Computed values

Compound	Space group	System	Theory	Remark	Result
isolated Cu adatom on Ta(110) whose top layer contains Pb at a fraction of 1/4	-	-	PBEsol	not checked against measurements; the added element's arrangement is assumed	hopping barrier along the easiest diffusion direction 0.873 eV; barrier for replacement of a surface-layer atom by the adatom (exchange process) 0.845 eV
Mo₂Cl₁₀ as a crystalline solid	-	molecular crystal, space group C2/m, Z = 3 in the primitive cell	rev-vdW-DF2	the crystal's vibrations may need more k-points; the crystal's electronic state is unsure	lowest optical phonon frequency ω_opt(Γ) 32 cm⁻¹
V_O near the a-HfO₂/a-Al₂O₃ interface	-	0.1 Å into the amorphous Al2O3 from interface 1, total charge +2, reaction: H in the O vacancy + H on a nearby anion → the vacancy + H2	r2SCAN	one path at one site in one model; only H's modes are counted; not checked against measurements	zero-point energy of the transition state minus that of the reactant state, with hydrogen -0.137 eV; zero-point vibrational energy (ZPVE) correction to the forward barrier height, deuterium case -0.097 eV; zero-point shift of the backward barrier, protium -0.020 eV; zero-point energy correction to the reverse barrier for deuterium -0.014 eV; zero-point energy correction to the reaction energy, with hydrogen -0.117 eV; zero-point vibrational energy (ZPVE) correction to the energy of reaction, deuterium case -0.083 eV
cubic intermetallic OsAl	Pm3̄m	osmium-on-aluminum-site plus aluminum monovacancy pair	r2SCAN	this method missed its lab check on diffusion in compounds; its lowest form is Os vacancy plus 2 × Os on Al's site; a lower path may exist; uses lower magnetic states in which it wasn't relaxed	migration energy 3.25 eV; activation energy for diffusion (formation + migration), stoichiometric crystal at 300 °C 5.61 eV; Esp − E_unrec, saddle point minus unreconstructed defect 1.44 eV
polar o-phase (Pca21) ZrO₂ (001) film with 6 layers of metal ions and vacuum on both sides	-	polar c axis, 1×2 supercell, 3 OH⁻ adsorbed on the positive surface and as many H⁺ on the negative surface per 53 Å² cell	PBEsol on r²SCAN+rVV10 geometries	not checked against measurements; includes the effect of the field from its faces' net charge	surface excess energy per unit area relative to the parent crystal and gaseous H₂O at 0 K, averaged over both sides 0.722 J/m2; E_form from bulk monoclinic P21/c and free molecular H₂O at 0 K 252.8 meV per cation
amorphous SiO2 with 4.1 OH per nm²	-	etch step (*O)Si(OH)3 + H2O(g) → *OH + Si(OH)4(g) (H2O breaking the last Si-O back bond, with a neighbouring group of the surface as the proton's relay; once the site has reacted with 1 H2O), at a site where one Si atom starts bonded to O at 1.61, O at 1.62, O at 1.63, O at 1.64 Å, 1.45 nm² cell	r²SCAN+rVV10	not checked against measurements; one patch of a glass that a learned potential made; one site of one small amorphous model; the surface is metastable, as it has a lower form	pre-reaction adsorption energy, negative for a bound state -0.65 eV; energy change of reaction, separated reactants to products after desorption 0.84 eV; E_rxn at the best site found, isolated reactants to isolated products 0.75 eV; energy of the adsorbed products relative to the separated reactants, before desorption -0.48 eV; desorption energy of the volatile product 1.32 eV
one In atom on free-standing monolayer 1H-TaS2 with two S vacancies, one in each face and as close as they can be	-	-	rev-vdW-DF2	the same calculation in r2SCAN+rVV10 missed its lab check	binding strength at the deepest site, measured from the isolated atom (positive if bound) 2.92 eV; transition-state energy relative to the isolated atom, for passage through the sheet -0.55 eV; adsorption energy at the most stable site relative to bulk In, negative if more stable than the bulk -0.49 eV; transition-state energy for passing through the sheet, relative to bulk In 1.87 eV; energy of the lowest-energy site referenced to the adatom on the pristine sheet 0.27 eV; energy at the top of the pass-through path measured from the adatom state on the pristine monolayer 2.63 eV
alpha-Al2O3	R-3c	Ge on Al's site, charge +1, no free-carrier scattering, 1e20 defects/cm³, averaged over directions	r²SCAN + T-matrix and Boltzmann transport	this method missed its lab check on dopants that give free carriers; the defect's scattering is probably a little low	lattice thermal conductivity (LTC) at T = 200 K 60.6 W/m·K; lattice thermal conductivity (LTC) at T = 400 K 24.5 W/m·K; lattice thermal conductivity (LTC) at T = 600 K 16.1 W/m·K
gas-phase dissociative electron attachment e⁻ + InCl2(NEtMe) → InCl2⁻ + NEtMe	-	-	ωB97M-V//ωB97X-D3(BJ)	not checked against measurements	thermodynamic threshold (T = 0 K) -0.93 eV
InGaZnO₄ (amorphous, quench rate = 270 K/ps)	-	H atom (of a hydroxyl; nearest O at 0.982 and 2.33 Å; its O has Ga at 1.93 Å (which has 4 O), Ga at 2.05 Å (5 O), In at 2.57 Å (5 O)) at interstitial H (charge +1; as a hydroxyl; nearest metals Ga at 2.3 Å, Ga at 2.5 Å, In at 3.2 Å, Ga at 3.4 Å and In at 3.5 Å)	HSE06 on r²SCAN geometries	such values missed their lab check, which had only other elements; a learned potential made the glass; includes a lasting rearrangement of the glass	²H quadrupole coupling constant C_Q 0.252 MHz; asymmetry parameter of the nuclear quadrupole interaction 0.07
AlN(0001), with NH2 on three in four of the top Al atoms and NH3 on the rest	-	tricarbonyl(cycloheptatriene)molybdenum adsorbed, 1.00 nm² cell	transition-state theory on rev-vdW-DF2//r²SCAN+rVV10	not checked against measurements; the polar slab has an unscreened field	Arrhenius activation energy of molecular desorption at 250 °C 0.49 eV; lg(k_des/s⁻¹), molecular desorption, T = 150 °C 11.8; lg(k_des/s⁻¹), molecular desorption, T = 250 °C 13.0
otherwise H-covered Si(001)-2×1	-	reaction GaCl3(g) → GaCl2* + Cl* (dissociative adsorption) at the two atoms of one dimer (bare Ge and bare Ge), 2.36 nm² cell	RPBE//r²SCAN+rVV10	not checked against measurements	E_rxn at the most stable site found (product vs. separated reactants) -1.29 eV
gaseous WF5(NHtBu)⁻	-	doublet, anion of: (tert-butylamido)pentafluorotungsten	ωB97X-D3(BJ)	-	largest ∠F–W–N 176 °
the aqueous cleavage of the Si-N bond of Si(NHSiH3)3-NH2 (a cluster model of silicon nitride) by OH⁻	-	3 further explicit waters, etchant at 1 mol/L, associative path	DLPNO-CCSD(T)/CBS//B3LYP-D4 plus ωB97M-V/SMD solvation	this method missed its lab check; in ωB97M-V/SMD it lies below a neighboring minimum, so is no barrier from that side	Gibbs free energy of TS3 (Si-N bond cleavage and H transfer) relative to the separated reactants at 25 °C 17.6 kJ mol⁻¹
Co(tmeda) adsorbed on Si-terminated CoSi2(111) precovered with 16.1 Si per nm²	-	1.12 nm² cell, tmeda: tetramethylethylenediamine	r²SCAN+rVV10//rev-vdW-DF2	the same calculation in rev-vdW-DF2 missed its lab check on clean surfaces	formation energy (reference phases: Co(s), CH₄(g), NH₃(g), H₂(g)) 5.05 eV; ΔE_ads relative to the clean surface (positive = weaker adsorption) 0.66 eV
the gas-phase dissociative electron attachment e⁻ + CuCl(CO) → Cu(CO)⁻ (as loosely held pieces) + Cl	-	-	ωB97M-V//ωB97X-D3(BJ)	not checked against measurements; a ground state's spin is unsure	thermodynamic threshold (T = 0 K) 4.25 eV
amorphous TiO2 with 4.1 OH per nm²	-	reaction [C4H9S]* + Ru(tmm)(CO)3 → [C4H9S]Ru(tmm)(CO)2* + CO (Ru(tmm)(CO)3 = tricarbonyl(trimethylenemethane)ruthenium) at a full inhibitor layer of butanethiol (bound by BuSH + OH* → C4H9S* + H2O; 2.7 per nm²), less one molecule per cell,, 1.46 nm² cell, gas at 10 Pa	transition-state theory on rev-vdW-DF2//r²SCAN+rVV10	not checked against measurements; one patch of a glass that a learned potential made; with estimated vibrations	−kB d ln k_des/d(1/T) of the gaseous product at 250 °C 0.15 eV; log10[k_des(product) (s⁻¹)] at 250 °C 12.9
COOH* fragmentation step giving CO* + OH* on an Mo(321) slab	-	-	rev-vdW-DF2	-	breaking C-O bond distance at the TS 1.64 angstrom; abs(ν_imag) at the TS, rigid slab 333 cm⁻¹; net Bader charge on the adsorbate in the activated complex -1.19 e; zero-point vibrational energy correction to the forward reaction barrier -0.09 eV
gas-phase reaction CuMe → Cu + Me	-	-	ωB97M(2)//PBE0-D3(BJ)	-	reaction enthalpy for bond cleavage at 298 K 248.8 kJ mol⁻¹
amorphous In-Ga-Zn oxide (In:Ga:Zn = 1:1:4)	-	O atom (bonded to 1 In and 3 Zn; 2.86 Å from the defect) at an O vacancy holding one H (charge +1; as H on metal; the missing O was bonded to 4 Zn; nearest metals Zn at 2.1 Å, Zn at 2.3 Å, Zn at 2.4 Å, Zn at 2.6 Å and Zn at 3.3 Å)	LAK on r²SCAN geometries	such values missed their lab check; a learned potential made the glass; includes a lasting rearrangement of the glass	oxygen-17 quadrupolar coupling C_Q 2.16 MHz
Al	Fm-3m	(3 -1 1) surface, unreconstructed, vicinal to (100)	LDA on rescaled PBEsol geometries	not checked against measurements	work function 4.32 eV
diamond (carbon)	-	Bi(C) defect, [defect] = 1×10²⁰ cm⁻³, q = +1, ignoring scattering from mobile carriers	PBEsol (partly with r²SCAN force constants) + T-matrix and Boltzmann transport	the same calculation in r2SCAN missed its lab check on dopants that give free carriers; from a small supercell, whose images affect the defect strongly	average phonon-defect relaxation rate 1/τ at 4 THz, force-constant change only 0.26 ns⁻¹; average phonon-defect relaxation rate 1/τ at 6 THz, force-constant change only 1.4 ns⁻¹; average phonon-defect relaxation rate 1/τ at 8 THz, force-constant change only 5.2 ns⁻¹; average phonon-defect relaxation rate 1/τ at 12 THz, force-constant change only 52 ns⁻¹; average phonon-defect relaxation rate 1/τ at 16 THz, force-constant change only 180 ns⁻¹; average phonon-defect relaxation rate 1/τ at 24 THz, force-constant change only 95 ns⁻¹
cleavage of the Ge–O bond by aqueous HF₂⁻ in the GeCl(OH)₂-OGeH₃ cluster model of GeO₂	-	explicit solvation by 3 further H2O, 1 mol dm⁻³ etchant, by an associative mechanism	PBE0-D3(BJ)/SMD//B3LYP-D4	this method missed its lab check	Gibbs energy ΔG of the post-reactive complex relative to the reactants at infinite separation (25 °C) -2.2 kJ mol⁻¹
the aqueous cleavage of the Sn-O bond of Sn(OH)3-OSn(OH)3 (a cluster model of SnO2) by acid hydrolysis with H3O⁺	-	3 further explicit waters, etchant at 1 mol/L, hydrolysis	ωB97M-V/SMD//B3LYP-D4	this method missed its lab check; the metal has fewer neighbors than in many solids, so may react far more easily than its film; the metal may hold too few waters; ωB97M-V's barriers on metals are below measured ones; forms with a further bridge, which can be much lower, were left out	Gibbs free energy barrier at 25 °C (largest rise from the reactants or any preceding minimum) 48.7 kJ mol⁻¹; base-10 logarithm of the per-bond Eyring rate in s⁻¹ at 25 °C and an etchant concentration of 1 mol L⁻¹ 4.3
amorphous In-Ga-Zn-O (In:Ga:Zn = 5:1:3)	-	O atom (of a hydroxyl; neighbours Zn at 2.01 Å (which has 4 O), In at 2.17 Å (5 O), In at 2.30 Å (6 O); H at 1.002 Å; 1.0 Å from the defect) at interstitial H (charge +1; as a hydroxyl; nearest metals Zn at 2.2 Å, Ga at 2.5 Å, In at 2.7 Å, In at 2.7 Å and In at 2.7 Å), smeared by 1 eV, energy axis anchored to the peak position measured for ZnO	r²SCAN with a full core hole	not checked against measurements; a learned potential made the glass; the structure isn't a minimum in HSE06	maximum cross-section σ_max of the 1st of 2 O K-edge absorption peaks 0.92 Mb; σ_peak (O K-edge, 2nd of 2 peaks) 1.50 Mb
TiCl4 adsorbed on Si-terminated C54-TiSi2(111)	-	-	detailed balance with unit sticking on rev-vdW-DF2	this method missed its lab check on binding energies	common logarithm of the desorption rate coefficient k_des in s⁻¹ at 200 °C 8.8; common logarithm of the desorption rate coefficient k_des in s⁻¹ at 300 °C 10.0; common logarithm of the desorption rate coefficient k_des in s⁻¹ at 400 °C 10.9
bare Si(100), with buckled dimers (p(2×2))	-	band of the antisymmetric C-H stretch of CH2 bonded to C and N (the lower in wavenumber of 2 such; one mode per cell) at the reacting site after the step Hf(NEtMe)4 → Hf(NEtMe)3* + NEtMe*, 1.2 nm² cell	r²SCAN+rVV10	the product may have lower forms	⟨d⟩ of the stretching bonds 1.105 angstrom; Cartesian IFC between the bonded atoms in the bond direction 26.8 eV/Å²
gaseous MnO2⁻	-	quintet, anion of: manganese dioxide	ωB97X-D3(BJ)	-	zero-point vibrational energy (ZPVE) 0.123 eV
Y substituting for Hf paired with an O vacancy at the 180° domain wall on (100) in polar orthorhombic (Pca2₁) HfO₂	-	wall without tetragonal-mode reversal or polar-layer shift, moving with O kept inside its metal tetrahedron, one q = +1 complex per 51 Å² of wall, located at (0.5, 0, 0.5) and (0.25, -0.25, 0.75) in the non-polar parent cell, 3-fold O site	HSE06 on r²SCAN+rVV10 geometries	not checked against measurements; the wall slides freely from some places; the fixed cell favours places midway through a step; depends on the cell's width; a well on the path isn't counted; uncorrected for its images' field, which can attract the wall	overall activation energy for the domain wall to cross the defect, easier direction 0.787 eV; highest overall energy barrier for domain-wall motion past the defect in the harder direction 0.914 eV
cyclo[C(CC)CCC(CH)CHCH] adsorbed on Ru(10-15)	-	-	optB88-vdW//rev-vdW-DF2	the same calculation in rev-vdW-DF2 missed its lab check	E_f (vs. CH₄(g), H₂(g)) 9.29 eV
amorphous Ga2O3	-	one He atom, at one cell's lowest site, centred 2.51 Å from the nearest atom of the undisturbed glass, closest contact He to O 2.54 Å	rev-vdW-DF2 on r²SCAN+rVV10 geometries	not checked against measurements; a learned potential made the glass	dissolution energy (referenced to the free gas, negative if favorable) 0.13 eV
the gas-phase dissociation AgF2 → AgF + F	-	-	ωB97M-V//ωB97X-D3(BJ)	not checked against measurements	bond dissociation energy (BDE) at 0 K 1.92 eV